formula & symmetry & system & measured & theory & calculated energy band gap [eV] \\
\hline
SnO$_2$ & C222$_1$ & - & SnO2 (phase not stated): band gap 3.5 eV (approximate value, undoped n-type) & HSE06@PBE & 3.92 \\
hexagonal Na$_3$Sb & - & P = 6 GPa & Na3Sb (α, P63/mmc) at ambient pressure: band gap 1.1 eV & HSE06@PBE & 1.66 \\